DFT results

Compound, Space group, Functional, Result, lab value
Ti2GeO6, Pbcn, DFT-r2SCAN, mass per unit volume 4.95 g/cm³; energy above the convex hull of competing phases 22 meV/atom; cohesion energy 6.17 eV per atom, -
molybdenum(IV) oxide, R3m, r2SCAN+rVV10, mass per unit volume 6.34 g/cm³; cohesion energy 5.95 eV per atom, "MoO2 (P21/c): cohesive energy 6.03 eV per atom (heats of formation); MoO2 (distorted rutile, P21/c): density 6.47 g/cm³"